optB88-vdW run on pre-perovskite PbTiO3, uniaxially strained by +2% along [110] finished: CBM effective mass = 1.08 m_0